Calculated properties

- YbSiN$_2$ in P2$_1$/c, #14: r²SCAN volume 12.5 Å^3/atom
- ScNiAg3Bi3 in P3m1: r²SCAN+rVV10 volume 22.7 Å^3/atom
- Ba$_3$Mo$_2$As$_4$ in C2/m, #12: r²SCAN volume 29.4 Å^3/atom
- KSiC$_{11}$NF$_6$ in Pm, #6: r²SCAN+rVV10 volume 11.3 Å^3/atom
- Mn$_2$Rh$_2$S$_5$ in C2/m, #12: r²SCAN+rVV10 volume 17.3 Å^3/atom
- Sr$_2$Sb$_2$Te$_3$ in C2/c, #15: rev-vdW-DF2 volume 36.6 Å^3/atom
- CoAg$_6$Sn in Pmmn, #59: r²SCAN volume 17.7 Å^3/atom
- CoPd$_2$CuGe$_2$ in C2/m, #12: r²SCAN volume 13.9 Å^3/atom
- ZnCrF$_4$ in P$\bar{1}$, #2: r²SCAN+U volume 12.3 Å^3/atom
- Ca$_3$Fe$_2$B$_4$C$_4$As$_2$ in C2, #5: r²SCAN volume 13.1 Å^3/atom
- Mg4Ni2RuO8 in Pmmn: r²SCAN+U volume 10.0 Å^3/atom
- W$_9$C in Amm2, #38: r²SCAN volume 14.9 Å^3/atom
- TaSe in Pnma, #62: r²SCAN+rVV10 volume 18.2 Å^3/atom
- TiTaS$_6$ in P$\bar{1}$, #2: r²SCAN volume 19.5 Å^3/atom
- La$_2$MgSnTe$_6$ in C2/m, #12: r²SCAN+rVV10 volume 31.6 Å^3/atom
- Ba$_2$LaAg$_2$ in R$\bar{3}$, #148: r²SCAN volume 37.2 Å^3/atom
- BaInAlSi in Cmcm, #63: r²SCAN volume 26.3 Å^3/atom
- NbCo$_2$CdP$_3$ in P4/nmm, #129: r²SCAN+rVV10 volume 14.6 Å^3/atom
- Ni$_2$Pd$_{11}$InTe$_4$ in P4/mmm, #123: PBEsol volume 17.6 Å^3/atom
- Ag$_4$NiTe$_4$ in P2$_1$/c, #14: r²SCAN+rVV10 volume 22.9 Å^3/atom
- InSe in C2/m: r²SCAN+rVV10 volume 33.4 Å^3/atom
- CuWO$_3$(NO$_3$) in P2$_1$, #4: r²SCAN+rVV10 volume 13.0 Å^3/atom
- Sc$_3$AlN$_4$ in P$\bar{4}$3m, #215: r²SCAN volume 13.4 Å^3/atom
- CaNi$_3$Se$_4$ in C2/m, #12: r²SCAN volume 19.5 Å^3/atom
- Ga$_3$CrTe$_6$ in C2/m, #12: r²SCAN+rVV10 volume 30.1 Å^3/atom
- Zr$_4$CoPd$_4$Pb$_4$ in P$\bar{4}$2m, #111: r²SCAN volume 20.8 Å^3/atom
- Sr2RuIO6 in R-3: r²SCAN+rVV10 volume 15.3 Å^3/atom
- Mo$_9$Ge in P4/mmm, #123: r²SCAN volume 15.5 Å^3/atom
- MoGa$_2$Si in P2$_1$/c, #14: r²SCAN volume 18.4 Å^3/atom
- MgCdZnO$_3$ in P6$_1$, #169: r²SCAN volume 12.7 Å^3/atom
- Cs$_9$(CN)$_2$I$_7$ in P2/m, #10: r²SCAN volume 42.2 Å^3/atom
- Hf$_2$CO$_2$ in P2$_1$/m, #11: r²SCAN+rVV10 volume 11.8 Å^3/atom